Si: silicon with 3 H added and 1 Si removed, in charge state +1, structure 87e631 | PBEsol | E$_{rel}$ (start = 0) -2.33 eV